Simulation summary

Q: What does r2SCAN+rVV10 give for strontium cadmium phosphide (SrCd2P2) [No. 164]?
A: The formation energy is -0.75 eV/atom.

Task: estimate the r2SCAN meta-GGA result for lithium silver fluoride (LiAg26F27) [No. 225].
Answer: formation energy -1.22 eV/atom

Task: estimate the r2SCAN+rVV10 result for ordered Mg0.5Cd0.5Te0.75Se0.25 [No. 8].
Answer: formation energy -0.85 eV/atom

Task: estimate the r2SCAN meta-GGA result for Cs3Tl2I7 [I4/mmm].
Answer: formation energy -1.13 eV/atom